Simulation summary

| Compound | Case | Method | Remark | ΔE_ads before reaction (negative if bound) [eV] |
|---|---|---|---|---|
| hydroxylated (101) surface of α-cristobalite SiO₂, 4.9 OH nm⁻², all single silanols | reaction O-Zr(NMe2)3* + O3 → O-Zr(NMe2)2(NMeCH2-OOOH)* (oxidant's insertion; following O-H* + Zr(NMe2)4 → O-Zr(NMe2)3* + HNMe2; the grafted Zr is bonded to one O and one OH of the surface), surface supercell of 1.63 nm² | rev-vdW-DF2//r2SCAN+rVV10 | not checked against measurements; an electron probably moves on adsorption; its electronic state is in doubt; the starting surface has a lower form; the surface has already gained unpaired spins | -1.64 |